Crystal	Case	Method	Remark	Result
adsorbed cobalt cluster of 6 atoms on clean RuO2(110)	most stable of the structures adsorbed flat	DFT-PBEsol	the slab's magnetism may be an artefact	shortest intracluster Co–Co distance 2.23 Å; nearest-neighbour distance to surface O 1.86 Å; sum of the Bader charges of the cluster atoms 2.80 e; net Hirshfeld spin moment of the cluster 11.8 μB; adhesion energy relative to the free cluster frozen in its supported geometry (positive = bound) 13.22 eV
Co_3 on Si(111) terminated with 1 ML CH3, counted as one CH3 per top Si atom	most stable of the structures adsorbed flat	r2SCAN+rVV10	may include a change of the surface itself; an atom lies within the surface; the flat form isn't level	shortest intracluster Co–Co distance 2.59 Å; nearest-neighbour distance to surface H 1.89 Å; net Hirshfeld spin moment of the cluster 2.0 μB; adhesion energy relative to the free cluster frozen in its supported geometry (positive = bound) 6.81 eV
adsorbed cobalt cluster of 6 atoms on clean ZrN(100)	most stable of the structures adsorbed flat	r2SCAN+rVV10	the flat form isn't level	shortest intracluster Co–Co distance 2.25 Å; nearest-neighbour distance to surface N 1.87 Å; sum of the Bader charges of the cluster atoms -1.24 e; net Hirshfeld spin moment of the cluster 10.3 μB; adhesion energy relative to the free cluster frozen in its supported geometry (positive = bound) 10.60 eV
adsorbed cobalt cluster of 5 atoms on clean NiAl(110)	lowest in energy among the heaped or upright isomers	r2SCAN+rVV10	-	shortest intracluster Co–Co distance 2.25 Å; nearest-neighbour distance to surface Al 2.37 Å; sum of the Bader charges of the cluster atoms -1.04 e; net Hirshfeld spin moment of the cluster 9.8 μB; adhesion energy relative to the free cluster frozen in its supported geometry (positive = bound) 8.87 eV
Co3 cluster adsorbed on graphene	lowest in energy among the heaped or upright isomers	r2SCAN+rVV10	-	shortest intracluster Co–Co distance 2.26 Å; nearest-neighbour distance to surface C 2.20 Å; sum of the Bader charges of the cluster atoms 0.78 e; net Hirshfeld spin moment of the cluster 5.6 μB; adhesion energy relative to the free cluster frozen in its supported geometry (positive = bound) 1.80 eV
2-atom Co cluster on TiN(111) capped by 1 ML NH occupying the N sites of the following layer	lowest in energy among the heaped or upright isomers	r2SCAN+rVV10	an idealized termination	shortest intracluster Co–Co distance 2.23 Å; nearest-neighbour distance to surface N 1.94 Å; sum of the Bader charges of the cluster atoms 0.37 e; net Hirshfeld spin moment of the cluster 4.3 μB; adhesion energy relative to the free cluster frozen in its supported geometry (positive = bound) 2.99 eV
Co_n (n = 6) on an α-cristobalite SiO2(101) slab carrying 4.9 surface Si-CH3 units per nm²	lowest in energy among the heaped or upright isomers	r2SCAN+rVV10	-	shortest intracluster Co–Co distance 2.25 Å; nearest-neighbour distance to surface H 1.95 Å; sum of the Bader charges of the cluster atoms 0.11 e; net Hirshfeld spin moment of the cluster 13.7 μB; adhesion energy relative to the free cluster frozen in its supported geometry (positive = bound) 0.78 eV
adsorbed cobalt cluster of 6 atoms on clean GaN(10-10)	most stable of the structures adsorbed flat	r2SCAN+rVV10	the flat form isn't level	shortest intracluster Co–Co distance 2.16 Å; nearest-neighbour distance to surface N 1.89 Å; sum of the Bader charges of the cluster atoms 0.85 e; net Hirshfeld spin moment of the cluster 12.2 μB; adhesion energy relative to the free cluster frozen in its supported geometry (positive = bound) 9.44 eV